Simulation summary

According to GGA-PBEsol, Pb4Zn4Se2Te3S3 (Pm) has a mass density of 6.848 g cm⁻³, an average nearest-neighbor distance of 2.589 angstrom, a length of lattice vector a of 7.209 angstrom, a lattice parameter b of 4.045 angstrom, a unit-cell edge length c of 14.65 angstrom and an angle between the a and c axes of the conventional cell of 101.4 °.